Computed values

AgInTe2 [P-4m2] | GGA-PBE | G_VRH: 12.82 GPa | Hill Young's modulus EH: 34.54 GPa | elastic constant C11: 57.28 GPa | elastic constant C12: 23.30 GPa | elastic constant C13: 32.25 GPa | elastic constant C33: 49.20 GPa
cubic ZnCr2Se4 [Fd-3m], neutral point defect V_Cr, simulation box of 28 atoms | LDA (remark: doubtful: the moment doesn't fit the electron count, so bands are partly filled on this k-mesh) | net μ_spin per cell: 18.18 μ_B | largest single-site spin moment (m_max): 3.268 μ_B
hexagonal Ta2NbN3 [P-62m], point defect Bi_Nb, on 1 of 6 sublattice sites | GGA-PBEsol | unit-cell parameter a: 5.229 angstrom | cell parameter along the c axis: 5.877 angstrom | average distance from the dopant site to its 6 nearest neighbors: 2.351 angstrom | lattice volume change on a per-atom basis: 3.095 %
LiGaGe [P63mc], (11-20) surface, 8.4 Å film | GGA-PBEsol | E_surf: 0.77 J/m^2
orthorhombic LiC [Immm], point defect B_C, on 1 of 16 sublattice sites | GGA-PBE | net μ_spin per cell: 1 μ_B | largest single-site spin moment (m_max): 0.137 μ_B
monoclinic ScBSO2 [Cc] | GGA-PBE | G_VRH: 46.29 GPa | Hill Young's modulus EH: 122.1 GPa | highest Gamma-point phonon wavenumber of the calculated cell: 1232 cm^-1 | Poisson's ratio from the Hill-averaged bulk and shear moduli: 0.319 | vL (polycrystal): 7.447 km s⁻¹ | aggregate shear-wave velocity VS: 3.841 km s⁻¹
chalcopyrite CGSe [I-42d], (1 1 0) surface plane, 5.9-Å-thick slab | r²SCAN | average nearest-neighbor distance: 2.362 angstrom | z_max − z_min of the slab's atomic positions: 4.579 angstrom | shortest interatomic distance: 2.324 angstrom
tetragonal PtPd [I41/amd] | GGA-PBE | unit-cell parameter a: 3.969 angstrom | cell parameter along the c axis: 7.818 angstrom | crystal density: 16.26 g cm⁻³ | average nearest-neighbor distance: 2.786 angstrom | shortest interatomic distance: 2.786 angstrom